| Formula | Space group | Case | Method | Computed max. energy gap near E_F [eV] | Computed electronic gap between occupied and empty levels [eV] |
|---|---|---|---|---|---|
| InGa6AlSb8 | P1 | neutral In-on-Ga antisite (site 6 of 6), 32-atom cell | HSE06 | 0.772 | 0.772 |